First-principles data

When Ni<sub>6</sub>CoMo<sub>2</sub> in C2/m is calculated with r²SCAN, the minimum Mo–Ni interatomic distance is 2.49 Å, the minimum Co–Ni interatomic distance is 2.51 Å, the minimum Mo–Co interatomic distance is 2.51 Å and the Ni–Ni nearest-neighbor distance is 2.51 Å.

When La2Pd3Zn4In in P-4m2 is calculated with r²SCAN, the minimum Pd–Zn interatomic distance is 2.55 Å, the minimum Zn–In interatomic distance is 2.66 Å and the minimum La–Pd interatomic distance is 3.22 Å.

When PtRhTaTi in I-4m2 is calculated with r²SCAN, the minimum Ta–Rh interatomic distance is 2.73 Å and the minimum Ti–Pt interatomic distance is 2.73 Å.

When UHg<sub>3</sub>Te<sub>2</sub>Br<sub>6</sub> in C2/m is calculated with r2SCAN+U, the minimum Hg–Te interatomic distance is 2.73 Å and the minimum U–Br interatomic distance is 2.77 Å.